Simulation summary

Crystal  Space group  System  Theory  Atomic volume [Å³ per atom]
ZnTeO4  P2/c, monoclinic  at p = 12 GPa  DFT (r2SCAN)  10.4